Calculated properties

HSE06 hybrid DFT gives Sr2Ta2O7 (space group C2/m) an avg. distance from Ta to its 4 NNs of 1.879 Å.